Simulation summary

orthorhombic BaZn2O3 in No. 36 / r²SCAN / bulk modulus B0 102 GPa